| Formula | Case | Method | Remark | Result |
|---|---|---|---|---|
| gas-phase reaction NbF5(NHMe2) → NbF5 + HNMe2 | - | ωB97M-V//PBE0-D3(BJ) | not checked against measurements | BDE_298 134.8 kJ mol⁻¹; reaction Gibbs energy, ΔrG, at T = 298 K and p = 1 bar 85 kJ mol⁻¹; reaction Gibbs energy, ΔrG, at T = 500 K and p = 1 bar 52 kJ mol⁻¹; reaction Gibbs energy, ΔrG, at T = 700 K and p = 1 bar 19 kJ mol⁻¹ |
| gas-phase reaction Cr(CO)5(CNMe) → Cr(CO)4(CNMe) + CO | CNMe: methyl isocyanide | ωB97M-V//PBE0-D3(BJ) | this method missed its lab check | BDE_298 159.9 kJ mol⁻¹; reaction Gibbs energy, ΔrG, at T = 298 K and p = 1 bar 105 kJ mol⁻¹; reaction Gibbs energy, ΔrG, at T = 500 K and p = 1 bar 67 kJ mol⁻¹; reaction Gibbs energy, ΔrG, at T = 700 K and p = 1 bar 30 kJ mol⁻¹ |
| gas-phase reaction Co(CO)2(NO)(py) → Co(CO)(NO)(py) + CO | py: pyridine | r2SCAN-D4//PBE0-D3(BJ) | this method missed its lab check; the functionals disagree widely; the program warned about an electronic state | BDE_298 168.2 kJ mol⁻¹ |
| gas-phase reaction SnCl2(py) → SnCl2 + pyridine | py: pyridine | ωB97M(2)//PBE0-D3(BJ) | not checked against measurements | BDE_298 99.9 kJ mol⁻¹ |
| gas-phase reaction NbF → Nb + F | - | ωB97M(2)//PBE0-D3(BJ) | not checked against measurements; spin-orbit coupling is treated only roughly | BDE_298 569.2 kJ mol⁻¹ |
| gas-phase reaction WCl5I → WCl5 + I | - | ωB97M(2)//PBE0-D3(BJ) | spin-orbit coupling is treated only roughly | BDE_298 71.1 kJ mol⁻¹ |
| the gas-phase reaction PdMe2(tmeda) → PdMe(tmeda) + Me | tmeda: tetramethylethylenediamine | ωB97M-V//PBE0-D3(BJ) | not checked against measurements | BDE_298 254.2 kJ mol⁻¹; reaction Gibbs energy, ΔrG, at T = 298 K and p = 1 bar 200 kJ mol⁻¹; reaction Gibbs energy, ΔrG, at T = 500 K and p = 1 bar 163 kJ mol⁻¹; reaction Gibbs energy, ΔrG, at T = 700 K and p = 1 bar 126 kJ mol⁻¹ |
| the gas-phase reaction BMe2(OCH2CF3) → BMe2 + OCH2CF3 | - | ωB97M(2)//PBE0-D3(BJ) | not checked against measurements | BDE_298 581.5 kJ mol⁻¹ |
| gas-phase reaction ScCp3 → ScCp2 + Cp | - | r2SCAN-D4//PBE0-D3(BJ) | not checked against measurements | BDE_298 291.0 kJ mol⁻¹ |
| gas-phase reaction InF3(NH2Me) → InF3 + MeNH2 | - | ωB97M(2)//PBE0-D3(BJ) | this method missed its lab check | BDE_298 152.9 kJ mol⁻¹ |
| gas-phase reaction GaEt2 → GaEt + Et | - | ωB97M(2)//PBE0-D3(BJ) | not checked against measurements | BDE_298 127.4 kJ mol⁻¹ |
| gas-phase reaction BF2(OH) → BF(OH) + F | - | CCSD(T)//PBE0-D3(BJ) | not checked against measurements | BDE_298 704.6 kJ mol⁻¹ |